Computed values

We ran hybrid DFT (HSE06) on the FeAu₄(001) surface in #139 (thickness t = 9.9 Å) and found that its density of states within about 0.2 eV of the Fermi level is 0.224 states/eV per atom, its spin polarisation near the Fermi level is -10.85 % and its largest spin moment on one atom is 3.439 μB.